First-principles data

Calculations on CoSi₂ [Fm3̄m] (fluorite-type structure, under a constant hydrostatic pressure of 8 GPa, in tension along [111], other stresses relaxed, stress and strain counted from the hydrostatic state) with r²SCAN (remark: the structure may change to another form before the highest stress; past the first instability in r2SCAN) yield a volume change at 25% tensile strain of 10.7 %, a volume change at 27.5% tensile strain of 11.8 %, a volume change at 30% tensile strain of 12.9 %, a volume change at 32.5% tensile strain of 13.7 % and a volume change at 35% tensile strain of 14.2 %.
Calculations on InP [F4̄3m] (in shear on (111) along [-1-12], other stresses relaxed) with r²SCAN (remark: past the first instability in r2SCAN) yield a relative volume change at 31.5% shear strain of -1.7 %, a relative volume change at 35% shear strain of -1.9 %, a relative volume change at 36.8% shear strain of -2.1 % and a relative volume change at 38.5% shear strain of -2.2 %.
With r²SCAN, we obtain for GaAs [F4̄3m] (under a constant hydrostatic tension of 2 GPa, in tension along [100], other stresses relaxed, stress and strain counted from the hydrostatic state) a volume change at 1% tensile strain of 0.4 %, a volume change at 2.5% tensile strain of 1.2 %, a volume change at 5% tensile strain of 2.4 %, a volume change at 7.5% tensile strain of 3.8 %, a volume change at 10% tensile strain of 5.4 % and a volume change at 12.5% tensile strain of 7.0 %.
Calculations on Al [Fm3̄m] (in tension along [110], other stresses relaxed) with r²SCAN yield a volume change at 1% tensile strain of 0.4 %, a volume change at 2.5% tensile strain of 1.1 %, a volume change at 5% tensile strain of 2.2 %, a volume change at 7.5% tensile strain of 3.1 %, a volume change at 10% tensile strain of 3.9 % and a volume change at 12.5% tensile strain of 4.5 %.
With r²SCAN, we obtain for an ordered alloy with As substituting for 1 of 32 Si atoms in Si [Fd3̄m] (neutral Si31As cell of symmetry I-43m, in shear on (111) along [11-2], other stresses relaxed) a relative volume change at 21% shear strain of -1.4 %, a relative volume change at 24.5% shear strain of -1.9 %, a relative volume change at 28% shear strain of -2.6 %, a relative volume change at 31.5% shear strain of -3.4 %, a relative volume change at 35% shear strain of -4.4 % and a relative volume change at 38.5% shear strain of -5.3 %.
Calculations on an ordered alloy with Sc on 1 of 4 Ga sites in GaN [P63mc] (wurtzite structure, neutral Ga3ScN4 cell of symmetry P3m1, Sc fills whole (0001) planes, in tension along [0001], other stresses relaxed) with r²SCAN yield a volume change at 15% tensile strain of 10.7 %, a volume change at 16.2% tensile strain of 11.9 % and a volume change at 17.5% tensile strain of 13.2 %.